rev-vdW-DF2 run on H/ZrSi₂(021) adatom layer (Si-terminated substrate, axes c < a < b), 0.92 nm² of surface per periodic cell (remark: the surface itself rearranges) finished: work function at a coverage of 10.9 per nm² = 4.54 eV, average Bader charge per adsorbate at a coverage of 10.9 nm⁻² = -0.63 e, work function at a coverage of 15.3 per nm² = 4.47 eV, average Bader charge per adsorbate at a coverage of 15.3 nm⁻² = -0.63 e, work function at a coverage of 22.9 per nm² = 4.58 eV, average Bader charge per adsorbate at a coverage of 22.9 nm⁻² = -0.62 e
RPBE on rescaled r2SCAN geometries run on Mo (space group Im-3m), free-standing 1.1 nm thick (100) film, 7 atomic layers (remark: this method missed its lab check on elements' work functions) finished: work function = 3.72 eV
r2SCAN+rVV10 run on Re(0001) substrate with a pseudomorphic Nb coating, 1 ML finished: work function Φ = 5.04 eV, closest film–substrate contact to Re, first film layer = 2.93 Å, Bader charge per atom in the first layer = 0.23 e, size of the outermost atomic layer's Hirshfeld spin moment, per atom = 0.00 Bohr magnetons, top-layer εd relative to EF = 0.89 eV
RPBE//r2SCAN+rVV10 run on bare Pt(110), 0.87 nm² cell (remark: its electronic state is in doubt; r2SCAN+rVV10's magnetism here may be an artefact) finished: work function Φ = 5.12 eV
r2SCAN+rVV10 run on initially clean Ni(111) after adsorption of 14.4 S atoms per nm², simulation cell with a 0.62 nm² cross-section parallel to the surface (remark: a rebuilt layer, which a real surface needn't reach; this method missed its lab check on level shifts) finished: work function Φ = 5.36 eV, work function shift with respect to the unmodified surface = 0.41 eV
RPBE//r2SCAN+rVV10 run on adsorbate-free Ag(111), simulation cell with a 0.86 nm² cross-section parallel to the surface finished: work function Φ = 4.26 eV
r2SCAN+rVV10 run on W(100) substrate with a pseudomorphic Hf coating, 2 ML (remark: the slab's magnetism may be an artefact) finished: work function Φ = 4.23 eV, closest film–substrate contact to W, first film layer = 2.89 Å, Bader charge per atom in the first layer = 0.88 e, size of the outermost atomic layer's Hirshfeld spin moment, per atom = 0.59 Bohr magnetons, top-layer εd relative to EF = 1.90 eV
r2SCAN run on Al (space group Fm-3m), free-standing 0.66 nm diameter [110] nanowire, 6 atoms per repeat (remark: this method missed its lab check on elements' work functions) finished: work function = 4.43 eV
RPBE//r2SCAN+rVV10 run on initially clean Cu(111) after adsorption of 18.2 Br atoms per nm², simulation cell with a 0.66 nm² cross-section parallel to the surface (remark: a rebuilt layer, which a real surface needn't reach; r2SCAN+rVV10 missed its lab check on level shifts) finished: work function Φ = 5.68 eV, work function shift with respect to the unmodified surface = 1.02 eV
r2SCAN+rVV10 run on bare tungsten(110), full inhibitor layer of imidazole (bound by imidazole → C3H3N2* + ½ H2), 1.48 nm² supercell, coverage of 6.1 molecules/nm² finished: work function Φ = 1.79 eV
rev-vdW-DF2 run on atomic I adlayer on Si-terminated Mo₃Si(110), 1.35 nm² of surface per periodic cell finished: work function at a coverage of 7.4 per nm² = 5.05 eV, average Bader charge per adsorbate at a coverage of 7.4 nm⁻² = -0.30 e
RPBE//r2SCAN+rVV10 run on initially bare Ru(0001), after adsorbing 11.9 S per nm², 0.76 nm² cell (remark: a rebuilt layer, which a real surface needn't reach; r2SCAN+rVV10 missed its lab check on level shifts) finished: work function Φ = 4.94 eV, work function shift with respect to the unmodified surface = 0.15 eV
r2SCAN run on CoSi (space group P213), free-standing 1.1 nm thick (100) film, 20 atomic layers, both faces Co/Si-terminated and cut 0.87 Å above the next Co/Si layer, with 5.2 O atoms/nm² adsorbed in an ordered layer on the top face (remark: this method missed its lab check on elements' work functions; magnetic here, unlike the bulk, perhaps spuriously) finished: WF (avg. of top and bottom faces) = 4.83 eV
r2SCAN+rVV10 run on free-standing pristine monolayer 1T-TiS2 finished: work function = 5.98 eV
rev-vdW-DF2 run on atomic F adlayer on Si-terminated TaSi₂(10-12), 1.53 nm² of surface per periodic cell (remark: the surface itself rearranges; at best metastable in rev-vdW-DF2; lies above a mixture of thinner and denser layers in rev-vdW-DF2) finished: work function at a coverage of 13.8 per nm² = 6.06 eV, average Bader charge per adsorbate at a coverage of 13.8 nm⁻² = -0.84 e
r2SCAN+rVV10 run on one Au atom on free-standing graphene with a six-atom hole (one ring) whose 6 rim atoms each carry one F, where it lands, in a periodic sheet of 72 atoms finished: Φ (atom side) = 4.49 eV
RPBE on rescaled r2SCAN geometries run on RuAl (ruthenium aluminide) (space group No. 221), suspended 1.47 nm diameter [100]-oriented nanowire, 38 atoms per unit cell, composition Al₁₉Ru₁₉ (remark: this method missed its lab check on elements' work functions) finished: work function = 4.17 eV
r2SCAN run on Rh (space group Fm-3m), free-standing 1.21 nm thick (110) film, 9 atomic layers (remark: this method missed its lab check on elements' work functions; magnetic here, unlike the bulk, perhaps spuriously) finished: work function = 4.48 eV
rev-vdW-DF2 run on adlayer of iPr-amd on Al/Co-terminated CoAl(110), 1.6 nm² cell, iPr-amd: N,N'-diisopropylacetamidinate (remark: a forced packing, past saturation) finished: work function at a coverage of 2.5 per nm² = 3.36 eV, average Bader charge per adsorbate at a coverage of 2.5 nm⁻² = -0.66 e
rev-vdW-DF2 run on an adlayer of CH3O on Al/Ir-terminated IrAl(110), 1.02 nm² cell (remark: the surface itself rearranges; at best metastable in rev-vdW-DF2; may be far too high, as forms that rebuild the surface were set aside) finished: work function at a coverage of 12.7 per nm² = 3.76 eV, average Bader charge per adsorbate at a coverage of 12.7 nm⁻² = -0.79 e
RPBE//r2SCAN+rVV10 run on (010)-oriented NiSi (Pnma axes, b shortest) with 0.9 fluorine atoms per square nanometer adsorbed on its previously bare surface, simulation cell with a 1.13 nm² cross-section parallel to the surface (remark: a rebuilt layer, which a real surface needn't reach; the starting surface has a lower form) finished: work function Φ = 4.72 eV, work function shift with respect to the unmodified surface = 0.17 eV
rev-vdW-DF2 run on adlayer of atomic Ni on Ni-terminated δ-Ni2Si(100) (axes b < a < c), 1.05 nm² of surface per periodic cell (remark: the program warned about an electronic state) finished: work function at a coverage of 3.8 per nm² = 4.77 eV, average Bader charge per adsorbate at a coverage of 3.8 nm⁻² = -0.13 e
rev-vdW-DF2 run on atomic N adlayer on Si-terminated tetragonal WSi₂(112), 1.24 nm² of surface per periodic cell (remark: the surface itself rearranges; may be far too high, as forms that rebuild the surface were set aside) finished: work function at a coverage of 12.1 per nm² = 5.11 eV, average Bader charge per adsorbate at a coverage of 12.1 nm⁻² = -2.08 e, work function at a coverage of 12.9 per nm² = 5.08 eV, average Bader charge per adsorbate at a coverage of 12.9 nm⁻² = -2.05 e
r2SCAN+rVV10 run on clean TiN(100) surface, full inhibitor layer of thiophene (bound by thiophene → C4H3S* + ½ H2), 1.78 nm² supercell, coverage of 3.9 molecules/nm² (remark: its electronic state is in doubt; this layer may not form) finished: work function Φ = 3.71 eV
rev-vdW-DF2 run on adlayer of CuCp on Al-terminated θ-CuAl2(001), 1.83 nm² of surface per periodic cell (remark: lies above a mixture of thinner and denser layers in rev-vdW-DF2) finished: work function at a coverage of 1.1 per nm² = 3.89 eV, average Bader charge per adsorbate at a coverage of 1.1 nm⁻² = -1.58 e, work function at a coverage of 2.2 per nm² = 3.72 eV, average Bader charge per adsorbate at a coverage of 2.2 nm⁻² = -1.97 e
RPBE on rescaled r2SCAN geometries run on PtSi (platinum silicide) (space group No. 62), free-standing (100) slab, 0.56 nm thick,, 8 atomic layers thick, Si surface and Pt subsurface layers on each side, 0.96 Å apart before relaxation (remark: this method missed its lab check on elements' work functions) finished: work function = 4.98 eV
PBEsol on rescaled r2SCAN geometries run on TaN (tantalum mononitride) (space group No. 187), free-standing (10-10) slab, 1.27 nm thick,, 10 atomic layers thick, inequivalent surfaces, Ta termination on top (remark: this method missed its lab check on elements' work functions) finished: WF (avg. of top and bottom faces) = 5.41 eV
r2SCAN run on NiAl (space group Pm-3m), free-standing 0.47 nm diameter [110] nanowire, 6 atoms per repeat, as Al3Ni3 (remark: this method missed its lab check on elements' work functions; magnetic here, unlike the bulk, perhaps spuriously) finished: work function = 4.12 eV
r2SCAN+rVV10 run on Ag(110) substrate with a pseudomorphic Cu coating, 3 ML (remark: two layers have merged into one denser, buckled layer) finished: work function Φ = 4.67 eV, closest film–substrate contact to Ag, first film layer = 2.58 Å, Bader charge per atom in the first layer = 0.05 e, size of the outermost atomic layer's Hirshfeld spin moment, per atom = 0.00 Bohr magnetons, top-layer εd relative to EF = -2.31 eV
r2SCAN+rVV10 run on Pt(111) substrate with a pseudomorphic Re coating, 3 ML (remark: the slab's magnetism may be an artefact) finished: work function Φ = 5.12 eV, closest film–substrate contact to Pt, first film layer = 2.68 Å, Bader charge per atom in the first layer = 0.26 e, size of the outermost atomic layer's Hirshfeld spin moment, per atom = 0.00 Bohr magnetons, top-layer εd relative to EF = -0.56 eV
rev-vdW-DF2 run on an adlayer of SiF on Si-terminated C54-TiSi2(111), 1.36 nm² cell (remark: at best metastable in rev-vdW-DF2) finished: work function at a coverage of 5.9 per nm² = 5.85 eV, average Bader charge per adsorbate at a coverage of 5.9 nm⁻² = -0.18 e
rev-vdW-DF2 run on one Au atom on a free-standing 1H-TaS₂ monolayer with a top-bottom S vacancy pair at the closest possible separation, landing site, 46 atoms in the sheet supercell finished: Φ (atom side) = 5.80 eV